Calculated properties

r²SCAN+rVV10 run on clean (0001)-oriented surface of La2O3 in the hexagonal phase, ligand transfer O* + Hhfac → O-H* + hfac*, which hands hfac to a top La atom (originally bonded to 6 O), periodic surface cell, 1.20 nm² in area finished: length of the new O-La bond in the product = 2.76 Å, length of the new H-O bond in the product = 0.97 Å